DFT results

formula, space group, functional, elastic stiffness constant C33 [GPa], elastic stiffness constant C44 [GPa]
trigonal InAlPSb, P3m1, PBEsol, 114.9, 21.34
TiNb3C2N2, P-6m2, PBE, 589.4, 64.00